gaseous SiMe2Cl2, name: dichlorodimethylsilane by binary-encounter-Bethe (BEB) theory on Hartree-Fock orbitals with an ωB97M-V threshold (remark: not checked against measurements) => peak total electron-impact ionization cross section 14.5 Å², electron energy at the peak of the ionization cross section 72 eV
gaseous PtCl, name: platinum monochloride by binary-encounter-Bethe (BEB) theory on Hartree-Fock orbitals with an ωB97M-V threshold (remark: not checked against measurements; Hartree-Fock's electronic state may differ from DFT's) => peak total electron-impact ionization cross section 10.0 Å², electron energy at the peak of the ionization cross section 69 eV
gaseous GeFBr, name: bromofluorogermylene by binary-encounter-Bethe (BEB) theory on Hartree-Fock orbitals with an ωB97M-V threshold (remark: not checked against measurements) => peak total electron-impact ionization cross section 7.85 Å², electron energy at the peak of the ionization cross section 69 eV
gaseous ZnMe(NC4H8), name: methyl(pyrrolidino)zinc by binary-encounter-Bethe (BEB) theory on Hartree-Fock orbitals with an ωB97M-V threshold (remark: not checked against measurements) => peak total electron-impact ionization cross section 18.0 Å², electron energy at the peak of the ionization cross section 77 eV
gaseous GePhCl3, name: trichloro(phenyl)germane by binary-encounter-Bethe (BEB) theory on Hartree-Fock orbitals with an ωB97M-V threshold (remark: not checked against measurements) => peak total electron-impact ionization cross section 23.3 Å², electron energy at the peak of the ionization cross section 73 eV
gaseous SbH2(OiPr), name: dihydrido(isopropoxo)antimony by binary-encounter-Bethe (BEB) theory on Hartree-Fock orbitals with an ωB97M-V threshold (remark: not checked against measurements) => peak total electron-impact ionization cross section 14.3 Å², electron energy at the peak of the ionization cross section 72 eV
gaseous SiH2Et, name: ethyldihydridosilicon by binary-encounter-Bethe (BEB) theory on Hartree-Fock orbitals with an ωB97M-V threshold (remark: not checked against measurements) => peak total electron-impact ionization cross section 9.81 Å², electron energy at the peak of the ionization cross section 66 eV
gaseous GeHF2Cl, name: chlorodifluorogermane by binary-encounter-Bethe (BEB) theory on Hartree-Fock orbitals with an ωB97M-V threshold => peak total electron-impact ionization cross section 7.42 Å²